{"formula": "intermetallic MgIrLi2", "sg": "I4/mmm", "xc": "HSE06", "ΔHf [eV/atom]": -0.13}